Calculated properties

1. Ti5Zn2Ga5 [C2/m]: r²SCAN field gradient Vzz (Zn) 3.49 ×10²¹ V/m², field gradient's asymmetry (Zn) 0.26, quadrupole coupling size (Zn) 10.3 MHz, highest NQR line (Zn) 3.05 MHz
2. ZnFeIrO6 [P-31c]: r2SCAN+U electron density of states mass 3.5 m_e, effective density of conduction states at 300 K 1.6e+20 per cm³, distance to the next conduction band of its spin 0.00 eV, hole mass 2.5 m_e, hole density of states mass 4.0 m_e, effective density of valence states at 300 K 2e+20 per cm³
3. K3Al2H9 [P6_3/mmc]: r2SCAN shifted to the HSE06 gap refractive index at long wavelengths 1.67, electronic permittivity 2.79, refractive index at 589 nm 1.70, birefringence at long wavelengths 0.040, birefringence at 589 nm 0.045, Abbe number 30
4. Sr2CuSbS5 [Cmc2_1]: r²SCAN mean electron mass 0.91 m_e